C20H16Cl2O4 [P-1]; HSE06; calculated lowest direct bandgap 3.13 eV; calculated band gap including spin-orbit coupling 3.13 eV
monoclinic Sr₂ZrVO₆ [#14]; HSE06; calculated lowest direct bandgap 2.30 eV
orthorhombic Ca₂ZnAs₂ [#36]; GW (G₀W₀@r2SCAN); calculated lowest direct bandgap 1.87 eV; QP weight at the VBM 0.77; Z factor at the conduction band edge 0.79; calculated band gap including spin-orbit coupling 1.81 eV; calculated direct band gap with SOC 1.81 eV
monoclinic CsKZnI₄ [#11]; r2SCAN+rVV10; calculated lowest direct bandgap 3.65 eV; calculated band gap including spin-orbit coupling 3.41 eV
CsTlSnSe3 [C2/m]; HSE06; calculated lowest direct bandgap 2.44 eV; calculated band gap including spin-orbit coupling 2.16 eV; calculated direct band gap with SOC 2.38 eV
rhombohedral Na₃Cu₃P₂ [#166]; HSE06; calculated lowest direct bandgap 1.33 eV; calculated band gap including spin-orbit coupling 0.98 eV
rhombohedral RbNa₃Be₄Cl₁₂ [#155]; HSE06; calculated lowest direct bandgap 6.92 eV; calculated band gap including spin-orbit coupling 6.92 eV
trigonal CsCm₂Br₆ [#162]; HSE06; calculated lowest direct bandgap 0.69 eV
rhombohedral Ba₃CaRuO₆ [#167]; HSE06; calculated lowest direct bandgap 1.83 eV
trigonal K₃TlMn₂Cl₉ [#164]; HSE06; calculated lowest direct bandgap 0.65 eV
monoclinic In₂NpBr₆ [#14]; r2SCAN+rVV10; calculated lowest direct bandgap 1.17 eV; calculated band gap including spin-orbit coupling 1.12 eV
Yb5O4(SeO3)2Cl3 [C2/m]; r2SCAN; calculated lowest direct bandgap 0.50 eV; calculated band gap including spin-orbit coupling 0.33 eV
monoclinic CoPuBr₆ [#12]; HSE06; calculated lowest direct bandgap 2.07 eV
trigonal TlMgPuBr₆ [#163]; HSE06; calculated lowest direct bandgap 3.35 eV
tetragonal AgZn₂GaS₄ [#121]; GW (G₀W₀@r2SCAN); calculated lowest direct bandgap 2.93 eV; QP weight at the VBM 0.77; Z factor at the conduction band edge 0.81; calculated band gap including spin-orbit coupling 2.92 eV; calculated direct band gap with SOC 2.92 eV
tetragonal Cd₄BeSe₅ [#82]; HSE06; calculated lowest direct bandgap 1.97 eV; calculated band gap including spin-orbit coupling 1.83 eV; calculated direct band gap with SOC 1.83 eV
monoclinic BaAs₂O₆ [#15]; GW (G₀W₀@r2SCAN); calculated lowest direct bandgap 6.04 eV; QP weight at the VBM 0.78; Z factor at the conduction band edge 0.84; calculated band gap including spin-orbit coupling 6.05 eV; calculated direct band gap with SOC 6.05 eV
rhombohedral Bi₆US₁₂ [#148]; r2SCAN+rVV10; calculated lowest direct bandgap 1.10 eV; calculated band gap including spin-orbit coupling 0.89 eV
monoclinic RbNaCoO₃ [#15]; HSE06; calculated lowest direct bandgap 2.18 eV
monoclinic C₁₂H₂₀N₂O [#4]; r2SCAN+rVV10; calculated lowest direct bandgap 3.42 eV
monoclinic Mo₃SeCl₇ [#8]; HSE06; calculated lowest direct bandgap 2.20 eV
rhombohedral Rb₂Ti(BO₃)₂ [#166]; r2SCAN; calculated lowest direct bandgap 2.30 eV
triclinic C₁₈H₁₃AuFP [#2]; HSE06; calculated lowest direct bandgap 3.87 eV; calculated band gap including spin-orbit coupling 3.71 eV; calculated direct band gap with SOC 3.77 eV
monoclinic Rb₃CePu₂Se₆ [#12]; HSE06; calculated lowest direct bandgap 2.31 eV